PBEsol ΔSCF on r²SCAN+rVV10 geometries predicts that a surface Ru atom (bonded to H, 6 Al and 4 Ru, and to 2 B of the adsorbate; 0.2 Å above the adsorbate-free surface's top heavy atom) beside reacted B2H6 (split into B2H4 (on Ru) and 2 × H (on Ru)) on bare (110) face of RuAl (coverage 1.00 per nm²) (remark: its lab check passed, but had no case like this; other products may be lower) has a Ru 3d5/2 CLS relative to the substrate component of 0.56 eV.
r²SCAN ΔSCF on r²SCAN+rVV10 geometries predicts that a Ru atom (in a molecule with no bond to the surface; bonded to 7 C) of intact adsorbed tricarbonyl(1,3-cyclohexadiene)ruthenium on a-SiO2 with OH coverage of 4.1 nm⁻² (coverage 0.69 per nm²) (remark: not checked against measurements; one small patch, and a learned potential made the glass; the surface is metastable, as it has a lower form; less sure for a transition metal in a compound) has a core-level Ru 3d5/2 binding-energy shift (relative to Ru bonded to 7 C in gaseous Ru(chd)(CO)3) of -0.28 eV, an initial-state part of the Ru 3d5/2 shift (relative to Ru bonded to 7 C in gaseous Ru(chd)(CO)3) of 0.41 eV and a final-state (screening) part of the Ru 3d5/2 shift (relative to Ru bonded to 7 C in gaseous Ru(chd)(CO)3) of -0.69 eV.
r²SCAN ΔSCF on r²SCAN+rVV10 geometries gives a Ru atom (in C8H10O2Ru; bonded to 6 C, and to O and 2 Mo of the surface) of reacted tricarbonyl(2,3-dimethylbutadiene)ruthenium (split into C8H10O2Ru (on Mo and O) and CO (on Mo)) on Mo(110)-(2×1)-O (θ = 1/2, 3-fold hollow sites) (coverage 0.89 per nm²) (remark: not checked against measurements; other products may be lower; less sure for a transition metal in a compound) a core-level Ru 3d5/2 binding-energy shift (relative to Ru bonded to 7 C in gaseous Ru(dmbd)(CO)3, after adding the adsorbate-free surface's work function) of -1.67 eV, an initial-state part of the Ru 3d5/2 shift (relative to Ru bonded to 7 C in gaseous Ru(dmbd)(CO)3, after adding the adsorbate-free surface's work function) of 0.90 eV and a final-state (screening) part of the Ru 3d5/2 shift (relative to Ru bonded to 7 C in gaseous Ru(dmbd)(CO)3, after adding the adsorbate-free surface's work function) of -2.57 eV.
PBEsol ΔSCF on r²SCAN+rVV10 geometries gives a Ru atom (bonded to 7 C, and to 2 Ru of the surface) of intact adsorbed tricarbonyl(1,3-cyclohexadiene)ruthenium on bare Ru(0001) (coverage 0.99 per nm²) (remark: not checked against measurements; at best metastable, as a reacted form is lower; less sure for a transition metal in a compound) a core-level Ru 3d5/2 binding-energy shift (relative to Ru bonded to 7 C in gaseous Ru(chd)(CO)3, after adding the adsorbate-free surface's work function) of -1.56 eV.